First-principles data

At the LDA level, Al4NSb3 (space group I-42m) (remark: without LO-TO splitting) shows a top optical phonon of 578 cm⁻¹.